Computed values

| crystal | symmetry | case | functional | surface energy [J/m2] |
|---|---|---|---|---|
| FeIr₄ | I4/m, tetragonal | (1 2 0)-oriented surface | r2SCAN | 2.90 |
| CdIn₄Sb₄S | Imm2, orthorhombic | (1 0 0)-oriented surface | r2SCAN | 0.44 |